First-principles data

Within MACE-MPA-0 (machine-learned potential), La2TiVO6 [Fm-3m] is found to have a Hill shear modulus of 76.87 GPa, an E$_{VRH}$ of 202.8 GPa, an elastic modulus C$_{11}$ of 324.7 GPa, an elastic modulus C$_{12}$ of 117.5 GPa and an elastic modulus C$_{44}$ of 62.84 GPa.